Simulation summary

1. CaPbSiO5 [C2/c]: r2SCAN electron density of states mass 0.54 m_e, effective density of conduction states at 300 K 1e+19 per cm³, distance to the next conduction band 2.09 eV, hole mass 2.2 m_e, hole density of states mass 5.9 m_e, effective density of valence states at 300 K 3.6e+20 per cm³